DFT results

LDA run on Au3Ag2 in I4/mmm (remark: doubtful) finished: electronic DOS in a window of about ±0.2 eV centered on the Fermi energy = 0.307 states/eV per atom